Simulation summary

SrNiSnGe2 in I4mm, tetragonal by r2SCAN+rVV10 → mean density of states in a window of roughly ±0.2 eV centred on E_F 0.361 states/eV per atom
Zr4AgGa in I422, tetragonal, -2.4% uniaxial strain along [100], other dimensions held by HSE → mean density of states in a window of roughly ±0.2 eV centred on E_F 0.759 states/eV per atom
BaSrPtZn in R3m, rhombohedral by HSE12+SOC → mean density of states in a window of roughly ±0.2 eV centred on E_F 0.477 states/eV per atom
AuCuZn4 in C2/m, monoclinic by vdW-DF3-opt1 → mean density of states in a window of roughly ±0.2 eV centred on E_F 0.235 states/eV per atom
YHfNb2Ge2 in P4mm by GGA-PBEsol → mean density of states in a window of roughly ±0.2 eV centred on E_F 0.708 states/eV per atom, single-crystal elastic constant C11 157.8 GPa, single-crystal elastic constant C12 164.5 GPa, single-crystal elastic constant C13 74.56 GPa, single-crystal elastic constant C33 251.2 GPa, single-crystal elastic constant C44 79.06 GPa
AlIn3Se4 in Pm-3m, cubic, on the lattice of AlIn3Te4 by LDA → mean density of states in a window of roughly ±0.2 eV centred on E_F 0.536 states/eV per atom
MoW3 in Immm, orthorhombic, -2% biaxial strain in the (010) plane by HSEsol → mean density of states in a window of roughly ±0.2 eV centred on E_F 0.349 states/eV per atom, mean Fermi velocity ⟨v_F⟩ 8.950 10⁵ m/s, E_strain 24.37 meV atom⁻¹, average in-plane stress (σ_xx + σ_yy)/2 (tensile > 0) -13.23 GPa
B2 RhGa in Pm-3m, cubic by SOGGA11 → mean density of states in a window of roughly ±0.2 eV centred on E_F 0.472 states/eV per atom, mean Fermi velocity ⟨v_F⟩ 4.353 10⁵ m/s
Sr2MnO2F2 in I4/mmm, tetragonal, on the lattice of Sr2CuO2F2 by MS-B86bl → mean density of states in a window of roughly ±0.2 eV centred on E_F 0.265 states/eV per atom, spin polarisation in the vicinity of the Fermi level -87.69 %, highest spin moment of any atom 2.829 μ_B
Zr2CS MAX phase in P6_3/mmc, hexagonal, -3% biaxial strain in the (10-10) plane by revTPSS → mean density of states in a window of roughly ±0.2 eV centred on E_F 0.179 states/eV per atom
SrCuSn in P6_3/mmc, hexagonal, on the lattice of SrCuGe by M06-SX → mean density of states in a window of roughly ±0.2 eV centred on E_F 0.281 states/eV per atom
V3Li in Cmmm by HSE12s → mean density of states in a window of roughly ±0.2 eV centred on E_F 0.584 states/eV per atom, mean Fermi velocity ⟨v_F⟩ 4.551 10⁵ m/s
TiPdPtIn in F-43m, cubic by LDA → mean density of states in a window of roughly ±0.2 eV centred on E_F 0.788 states/eV per atom, mean Fermi velocity ⟨v_F⟩ 3.081 10⁵ m/s
Zr2InN in R-3m, rhombohedral, on the lattice of Ti2InN by r²SCAN → mean density of states in a window of roughly ±0.2 eV centred on E_F 0.298 states/eV per atom, mean Fermi velocity ⟨v_F⟩ 5.124 10⁵ m/s, polarization-averaged intraband plasma energy 4.286 eV, bare in-plane plasma frequency ω_p,ab 4.403 eV, ω_p ∥ c 4.040 eV, mean ρ_0 × λ over crystal directions 17.17 10⁻¹⁶ Ω m²
Cd3Pt4Zn in I4/mmm by LDA → mean density of states in a window of roughly ±0.2 eV centred on E_F 0.254 states/eV per atom
Au2CuAl3 in P-3m1, trigonal by r²SCAN → mean density of states in a window of roughly ±0.2 eV centred on E_F 0.237 states/eV per atom
ZrSb2 in I4/mcm, tetragonal by LAK → mean density of states in a window of roughly ±0.2 eV centred on E_F 0.205 states/eV per atom
Ni3Zn3Ge in R-3m, rhombohedral by r2SCAN+rVV10 (remark: doubtful) → mean density of states in a window of roughly ±0.2 eV centred on E_F 0.471 states/eV per atom
VFe3 in Pm-3m by r2SCAN-L (remark: doubtful) → mean density of states in a window of roughly ±0.2 eV centred on E_F 1.032 states/eV per atom, mean Fermi velocity ⟨v_F⟩ 2.272 10⁵ m/s, spin polarisation in the vicinity of the Fermi level -81.47 %, highest spin moment of any atom 2.139 μ_B
Au5Cu in P-62m, hexagonal by r2SCAN+SOC → mean density of states in a window of roughly ±0.2 eV centred on E_F 0.297 states/eV per atom
AlBNP in Pmm2, orthorhombic by rSCAN → mean density of states in a window of roughly ±0.2 eV centred on E_F 0.152 states/eV per atom, mean Fermi velocity ⟨v_F⟩ 8.884 10⁵ m/s
Ag3BiTe4 in I4/mmm, tetragonal by mBEEF → mean density of states in a window of roughly ±0.2 eV centred on E_F 0.562 states/eV per atom
Y3RhZn2 in P4/mmm, tetragonal by PBEsol+U → mean density of states in a window of roughly ±0.2 eV centred on E_F 0.740 states/eV per atom
Ti2TaAl5 in Pmmm, orthorhombic by r2SCAN+rVV10 → mean density of states in a window of roughly ±0.2 eV centred on E_F 0.379 states/eV per atom